Simulation summary

Compound	Symmetry	Case	Theory	Remark	Result
Hf5Si3N	P63/mcm	interstitial H	r2SCAN meta-GGA	-	binding energy of a single interstitial H atom -0.22 eV; excess volume of the cell with one added H atom over the pristine cell 2.4 Å^3; net spin moment change of the simulation cell after inserting one hydrogen atom 0.00 μB
HfTiP	Pnma	interstitial H	r2SCAN meta-GGA	-	binding energy of a single interstitial H atom 0.44 eV; excess volume of the cell with one added H atom over the pristine cell 2.2 Å^3
LaMg12	I4/mmm	interstitial H atom (H_i)	r2SCAN meta-GGA	in a cell of 13 atoms	binding energy of a single interstitial H atom 0.09 eV; excess volume of the cell with one added H atom over the pristine cell 1.4 Å^3
In2PPd3	Cmcm	interstitial H atom (H_i)	r2SCAN meta-GGA	-	binding energy of a single interstitial H atom -0.73 eV; excess volume of the cell with one added H atom over the pristine cell 3.9 Å^3; net spin moment change of the simulation cell after inserting one hydrogen atom 0.00 μB
Hf2Si4Ta3	P2_1/c	interstitial H atom (H_i)	r2SCAN meta-GGA	-	binding energy of a single interstitial H atom -0.44 eV; excess volume of the cell with one added H atom over the pristine cell 1.4 Å^3; net spin moment change of the simulation cell after inserting one hydrogen atom 0.00 μB
AsBaBiZn	I4/mmm	interstitial H atom (H_i)	r²SCAN+rVV10	-	binding energy of a single interstitial H atom -0.68 eV; excess volume of the cell with one added H atom over the pristine cell 5.0 Å^3; net spin moment change of the simulation cell after inserting one hydrogen atom 0.00 μB
Cu7GeZn4	P1	interstitial H atom (H_i)	r2SCAN meta-GGA	-	binding energy of a single interstitial H atom -0.66 eV; excess volume of the cell with one added H atom over the pristine cell 4.8 Å^3; net spin moment change of the simulation cell after inserting one hydrogen atom 0.00 μB
In3Te2	R-3m	interstitial H atom (H_i)	r²SCAN+rVV10	-	binding energy of a single interstitial H atom -0.75 eV; excess volume of the cell with one added H atom over the pristine cell 15.6 Å^3; net spin moment change of the simulation cell after inserting one hydrogen atom 0.00 μB
LuNi4P2	P4_2/mnm	interstitial H atom (H_i)	r2SCAN meta-GGA	-	binding energy of a single interstitial H atom -0.21 eV; excess volume of the cell with one added H atom over the pristine cell 3.9 Å^3; net spin moment change of the simulation cell after inserting one hydrogen atom 0.00 μB
CdZn4Te4Se	Imm2	interstitial H	r²SCAN+rVV10	-	binding energy of a single interstitial H atom -1.95 eV; excess volume of the cell with one added H atom over the pristine cell 13.8 Å^3; net spin moment change of the simulation cell after inserting one hydrogen atom 1 μB
CHf2	P-3m1	interstitial H atom (H_i)	r2SCAN meta-GGA	-	binding energy of a single interstitial H atom 1.17 eV; excess volume of the cell with one added H atom over the pristine cell 1.1 Å^3; net spin moment change of the simulation cell after inserting one hydrogen atom 0.00 μB
Mo3NZn3	Fd-3m	interstitial H atom (H_i)	r2SCAN meta-GGA	-	binding energy of a single interstitial H atom -0.45 eV; excess volume of the cell with one added H atom over the pristine cell 1.4 Å^3; net spin moment change of the simulation cell after inserting one hydrogen atom 0.00 μB
B2Co9Ge4	I-42m	interstitial H atom (H_i)	r2SCAN meta-GGA	-	binding energy of a single interstitial H atom -0.10 eV; excess volume of the cell with one added H atom over the pristine cell 2.8 Å^3; net spin moment change of the simulation cell after inserting one hydrogen atom 0.20 μB; loss of net moment upon insertion of a single hydrogen atom -0.20 μB
AlHf2N MAX phase	P6_3/mmc	interstitial H atom (H_i)	r2SCAN meta-GGA	-	binding energy of a single interstitial H atom 0.14 eV; excess volume of the cell with one added H atom over the pristine cell 0.1 Å^3; net spin moment change of the simulation cell after inserting one hydrogen atom 0.00 μB
C3O2Zr6	C2/m	interstitial H atom (H_i)	DFT (PBEsol)	-	binding energy of a single interstitial H atom 0.65 eV; excess volume of the cell with one added H atom over the pristine cell -0.5 Å^3; net spin moment change of the simulation cell after inserting one hydrogen atom 0.00 μB
Bi4GaIn3	P-43m	interstitial H atom (H_i)	r²SCAN+rVV10	-	binding energy of a single interstitial H atom -0.59 eV; excess volume of the cell with one added H atom over the pristine cell 7.1 Å^3; net spin moment change of the simulation cell after inserting one hydrogen atom 0.00 μB
DyPdZn	P-62m	interstitial H atom (H_i)	r2SCAN meta-GGA	4f moments left out	binding energy of a single interstitial H atom 0.25 eV; excess volume of the cell with one added H atom over the pristine cell 3.9 Å^3; net spin moment change of the simulation cell after inserting one hydrogen atom 0.00 μB
O8SiZr3	I-42m	interstitial H atom (H_i)	r2SCAN meta-GGA	may include the filling of a band	binding energy of a single interstitial H atom -2.62 eV
GeSi3Ti2	C222_1	interstitial H atom (H_i)	r2SCAN meta-GGA	-	binding energy of a single interstitial H atom -0.49 eV; excess volume of the cell with one added H atom over the pristine cell 2.8 Å^3; net spin moment change of the simulation cell after inserting one hydrogen atom 0.00 μB
BiPd2Sn	Pmmn	interstitial H atom (H_i)	r2SCAN meta-GGA	-	binding energy of a single interstitial H atom -0.67 eV; excess volume of the cell with one added H atom over the pristine cell 3.8 Å^3; net spin moment change of the simulation cell after inserting one hydrogen atom 0.00 μB
InSnTe2	R-3m	interstitial H atom (H_i)	r2SCAN meta-GGA	sensitive to the k-mesh	binding energy of a single interstitial H atom -0.82 eV
C4GaTi8	I4/m	interstitial H atom (H_i)	r2SCAN meta-GGA	-	binding energy of a single interstitial H atom 0.67 eV; excess volume of the cell with one added H atom over the pristine cell 0.4 Å^3; net spin moment change of the simulation cell after inserting one hydrogen atom 0.00 μB
Ca3Ir4Si4	I-43m	interstitial H	r2SCAN meta-GGA	-	binding energy of a single interstitial H atom -0.15 eV; excess volume of the cell with one added H atom over the pristine cell 2.5 Å^3; net spin moment change of the simulation cell after inserting one hydrogen atom 0.00 μB
N4Ti6Zn	Cmcm	interstitial H atom (H_i)	r2SCAN meta-GGA	-	binding energy of a single interstitial H atom 0.46 eV; excess volume of the cell with one added H atom over the pristine cell 1.4 Å^3; net spin moment change of the simulation cell after inserting one hydrogen atom 0.00 μB
WC-type VN	P-6m2	interstitial H	r2SCAN meta-GGA	in a cell of 16 atoms	binding energy of a single interstitial H atom -1.06 eV; excess volume of the cell with one added H atom over the pristine cell 2.2 Å^3
C3GaTi2Zr2	P6_3/mmc	interstitial H atom (H_i)	r2SCAN meta-GGA	-	binding energy of a single interstitial H atom 0.19 eV; excess volume of the cell with one added H atom over the pristine cell 0.0 Å^3; net spin moment change of the simulation cell after inserting one hydrogen atom 0.00 μB
Ag7Mg	Fm-3m	interstitial H atom (H_i)	r2SCAN meta-GGA	-	binding energy of a single interstitial H atom -0.64 eV; excess volume of the cell with one added H atom over the pristine cell 3.0 Å^3; net spin moment change of the simulation cell after inserting one hydrogen atom 0.00 μB
Ni2Si2U	I4/mmm	interstitial H atom (H_i)	r2SCAN meta-GGA	-	binding energy of a single interstitial H atom -0.36 eV; excess volume of the cell with one added H atom over the pristine cell 2.4 Å^3; net spin moment change of the simulation cell after inserting one hydrogen atom 0.15 μB
HfNbO4	I4_1md	interstitial H atom (H_i)	r2SCAN meta-GGA	-	binding energy of a single interstitial H atom -0.84 eV; excess volume of the cell with one added H atom over the pristine cell -4.5 Å^3; net spin moment change of the simulation cell after inserting one hydrogen atom 3 μB
AgMg6Tl	P-6m2	interstitial H atom (H_i)	r2SCAN meta-GGA	in a cell of 8 atoms	binding energy of a single interstitial H atom -0.14 eV; excess volume of the cell with one added H atom over the pristine cell -0.5 Å^3
CNbTa	P3m1	interstitial H atom (H_i)	revTPSS	in a cell of 9 atoms	binding energy of a single interstitial H atom 0.44 eV; excess volume of the cell with one added H atom over the pristine cell 2.2 Å^3
GaMgPd14	P4/mmm	interstitial H atom (H_i)	r2SCAN meta-GGA	-	binding energy of a single interstitial H atom 0.11 eV; excess volume of the cell with one added H atom over the pristine cell 3.9 Å^3; net spin moment change of the simulation cell after inserting one hydrogen atom 0.00 μB